DFT results

amorphous Ga-Zn oxide (Ga:Zn = 5:1), O atom (bonded to 1 Ga and 2 Zn; 2.72 Å from the defect) at an O vacancy with one H 2.9 Å away (charge -1; as H on metal; the missing O was bonded to 3 Ga; the metals nearest to the vacant site are Ga at 1.5 Å, Ga at 1.6 Å, Ga at 2.1 Å, Ga at 3.1 Å and Ga at 3.5 Å)
functional: HSE06 on r²SCAN geometries
remark: such values missed their lab check; a learned potential made the glass; metals trap two of the electrons
oxygen-17 quadrupolar coupling C_Q: 5.61 MHz